cubic antiperovskite BiCa3N by r2SCAN meta-GGA -> shear elastic modulus 52 GPa, modulus of elasticity 120 GPa